a free-standing (101) film of 5 cation layers cut from tetragonal (P42/nmc) HfO2, indexed on a 3.6 × 3.6 × 5.2 Å cell, with 3 H2O taken up on each face per 45 Å² cell | r2SCAN+rVV10 (remark: not checked against measurements; it may have no barrier to the lower form; sensitive to the arrangement of H; only metastable; the k-mesh can miss a band edge) | IP (average of both sides) 6.46 eV | Eea averaged over the two sides 1.06 eV | computed energy gap (counting any surface states) 5.41 eV
reaction AcOH(g) + e⁻ → HOCO⁺(g) + CH3(g) + 2e⁻, parent molecule: acetic acid | CCSD(T)//ωB97X-D3(BJ) | thermochemical threshold Eth(0 K) 12.04 eV
wurtzite GaN, (0001) film at +1% biaxial strain, single domain | r²SCAN (remark: not checked against measurements) | piezoelectric strain coefficient d33,f of a clamped thin film, normal to the film plane 2.22 pm/V
CH3CHCH2(ads) → CH2CHCH2(ads) + H(ads) on the Ru(0001) surface | harmonic transition-state theory on r2SCAN+rVV10//rev-vdW-DF2 (remark: the same calculation in rev-vdW-DF2 missed its lab check on barriers) | log10(kf/s⁻¹) at 200 °C 10.0 | log10(kf/s⁻¹) at 300 °C 10.5 | log10(kf/s⁻¹) at 400 °C 10.9 | lg(k_rev/s⁻¹) at 300 °C, site-normalised, unit coverages 5.6 | log10 of the reaction probability per gas-surface collision at 300 °C 0.0
gas-phase dissociative electron attachment e⁻ + YCl2(SMe) → YCl2 + SMe⁻ | r2SCAN-D4//ωB97X-D3(BJ) (remark: not checked against measurements) | thermochemical threshold Eth(0 K) 2.00 eV
Zr(NEtMe)4 adsorbed on Mo(110), with half a layer of O in threefold hollows (2×1), coverage 0.55 per nm², intact | rev-vdW-DF2 (remark: at best metastable, as a reacted form is lower in r2SCAN+rVV10) | closest bonding distance of adsorbate Zr to surface O 2.30 angstrom
InP (space group F-43m), Fe_In at the ISF on the (111) plane, q = 0, with respect to the same defect in the bulk | HSE06 on r2SCAN geometries (VASP) (remark: not checked against measurements) | site energy at 0.4 Å from the fault center toward the cation face (hexagonal stacking) -0.006 eV | relative defect energy ΔE at a hexagonal (h) site 3.0 Å from the fault mid-plane towards the anion-polar face -0.008 eV
Cu self-diffusion along the coincidence interface of Cu(111) with two sheets of 2H-MoS2, matched at 19:12 surface cells, rotated by 6.6°, MoS2 strained by -0.2% and -0.2% | rev-vdW-DF2 (remark: the same calculation in r2SCAN missed its lab check; an idealized interface) | [-101] diffusion activation energy, migration plus any defect formation 1.14 eV | [1-21] diffusion activation energy, migration plus any defect formation 1.14 eV | activation energy in the easiest direction minus the bulk value -0.70 eV
AlN(0001) with NH2 on three of every four top Al atoms and NH3 on the fourth, with adsorbed SiCl4, intact molecule, surface coverage 1.00 nm^-2 | RPA@PBEsol//r2SCAN+rVV10 (remark: not checked against measurements; the slab has an unscreened polarization field; at best metastable, as a reacted form is lower in r2SCAN+rVV10) | E_ads (negative for stable adsorption) -0.26 eV
bare TiN(100) surface, bis(ethylcyclopentadienyl)ruthenium adsorbed on a full inhibitor layer of trichloro(propyl)silane (bound by Si(nPr)Cl3 → SiC3H7Cl2* + Cl*; 1.7 per nm²), 1.78 nm² surface unit cell | rev-vdW-DF2//r2SCAN+rVV10 (remark: not checked against measurements) | adsorption energy for molecular (undissociated) adsorption, negative if favorable -0.80 eV
the aqueous cleavage of the Si-N bond of Si(NH2)2F-NHSiH3 (a cluster model of silicon nitride) by F⁻, 6 further explicit waters, etchant at 1 mol/L, associative path | ωB97M-V/SMD//B3LYP-D4 (remark: this method missed its lab check) | relative Gibbs energy of adduct IM7 at 25 °C (separated reactants = 0) 28.6 kJ mol⁻¹ | Gibbs energy of the eighth transition state relative to the separated reactants (H transfer, 25 °C) 29.9 kJ/mol | Gibbs energy of the eighth intermediate relative to the separated reactants (adduct, 25 °C) 28.3 kJ/mol | G(product complex) − G(separated reactants) at 25 °C -26.8 kJ mol⁻¹
pair of neutral Al and Nb atoms in vacuum, state: lowest found, energy reference: free atoms | scalar-relativistic ωB97M-V (remark: not checked against measurements) | E_int at R = 1.8 Å 2.500 eV | E_int at R = 2 Å 0.365 eV | E_int at R = 2.2 Å -1.123 eV | E_int at R = 2.4 Å -1.701 eV
Pd4Y3 (space group R-3), structure optimized with r2SCAN | r2SCAN with spin–orbit coupling | (ρ₀λ)_a, constant mean free path 27.6 ×10⁻¹⁶ Ω m² | c-axis ρ₀λ figure of merit in the constant-mean-free-path approximation 23.1 ×10⁻¹⁶ Ω m² | resistivity scaling figure of merit ρλ (constant-λ approximation, from orientation-averaged σ) 25.9 ×10⁻¹⁶ Ω m²
Ge(100)-(2×1), with one H on each dimer atom, etch step (*Ge)2(*GeH)GeF + HF(g) → (*Ge)(*GeH)GeF2 + *GeH (HF breaking the Ge-Ge back bond), 1.28 nm² cell | r2SCAN+rVV10 | ZPE correction to Ea (adsorbed state → TS) -0.14 eV | ZPE correction to ETS (referenced to the separated reactants) -0.06 eV | zero-point energy correction to the adsorption energy prior to reaction 0.08 eV | vibrational zero-point correction to the product energy with respect to the infinitely separated reactants 0.00 eV
polar o-HfO2 with 6.25% of the cations replaced by Gd and 1.56% of the O sites left vacant as compensation, (111) layer biaxially strained by -2%, one Hf30Gd2O63 quasirandom cell, no configurational averaging | HSE06 on r2SCAN+rVV10 geometries (remark: not checked against measurements; 4f levels left out) | computed energy gap (counting any defect levels) 4.85 eV
aqueous [Si(OH)3(H2O)2]⁺ ion, trigonal-bipyramidal geometry, singlet state | ωB97M-V/SMD//B3LYP-D4 with no outer waters | IAO partial charge of Si 1.93 e | mean IAO partial charge on the OH ligands -0.48 e | mean IAO partial charge on the H₂O ligands 0.26 e | IAO partial charge of the most positively charged hydrogen atom 0.464 e
pair of neutral Li and Na atoms in vacuum, lowest state identified, atoms colliding head-on, vs. initial relative kinetic energy | scalar-relativistic ωB97M-V (remark: not checked against measurements) | r_min(E = 1 eV) 1.705 angstrom | r_min(E = 3 eV) 1.388 angstrom | r_min(E = 10 eV) 1.039 angstrom | r_min(E = 30 eV) 0.792 angstrom | r_min(E = 100 eV) 0.551 angstrom | r_min(E = 300 eV) 0.3319 angstrom
rutile O2Sn (space group P4_2/mnm), silicon atom occupying a tin lattice site, isotropic average, with 1e20 neutral defects per cm³ | r2SCAN + T-matrix and Boltzmann transport (remark: this method missed its lab check) | κ_lat at 300 K with the defects modeled as pure mass disorder 40.7 W/mK | κL (300 K, defect IFC perturbation only) 40.1 W/mK
CoAl (space group Pm-3m), (111) surface, 16.3 Å slab, relaxed in the 1×1 cell, cut between atomic planes 0.81 Å apart, with Al outermost on one side and Co on the other, on the side cut with Al outermost, for the outermost Al atom | r²SCAN (remark: r2SCAN probably overstates the clean faces' magnetism) | atomic displacement along the outward surface normal from the bulk-truncated position 0.00 angstrom | lateral atomic relaxation from the bulk-truncated position 0.00 angstrom | q_Bader 1.29 e | nearest Al–Co separation 2.469 angstrom | site-resolved magnetic moment 0.01 μB
interstitial hydrogen near the interface between amorphous HfO2 and the underlying amorphous InGa3Zn2O8, 0.9 Å inside a-InGa3Zn2O8 from interface 1, O coordination number 1 (q = +1) and 1 (q = -1) | HSE06 (remark: one site in one model; the H stays a proton, with its electrons on the stack's own atoms; this method missed its lab check) | Fermi-contact term A_iso for In-115, atom of highest spin density, q = 0 4647.9 MHz
pair of neutral Sc and Re atoms in vacuum, state: lowest found, energy reference: free atoms | scalar-relativistic PBE0 (remark: not checked against measurements; lacks spin-orbit coupling, which matters here) | E_int at R = 1 Å 130.7 eV | E_int at R = 1.1 Å 78.93 eV | E_int at R = 1.2 Å 47.23 eV | E_int at R = 1.3 Å 27.45 eV | E_int at R = 1.4 Å 15.22 eV | E_int at R = 1.5 Å 7.952 eV
W (space group Im-3m), Rh on W's site | r²SCAN (remark: the same calculation in PBEsol missed its lab check) | relaxation volume -1.6 Å³ | rate of change of formation energy with (110) in-plane biaxial tensile strain 38 meV/% | strain coefficient of the formation energy for uniaxial stress along [100], tension positive 15 meV/%
CF3⁻ + C2F3 fragmentation channel in DEA to gaseous C3F6, parent molecule: hexafluoropropene | B2GP-PLYP-D3(BJ)//ωB97X-D3(BJ) (remark: not checked against measurements) | thermochemical threshold Eth(0 K) 2.97 eV
regular Hf-O bond near the a-HfO2/a-In2O3 interface, 2.0 Å into the amorphous HfO2 from interface 1, total charge 0, reaction: Hf-O + H2 → Hf-H + H-O | r2SCAN+rVV10 (remark: one path at one site in one model; an end point may not be fully relaxed; the path dips below its end; the products have a lower arrangement; not checked against measurements) | activation energy for the reverse reaction, Ea,r 0.44 eV | ΔE = E_final − E_initial 0.94 eV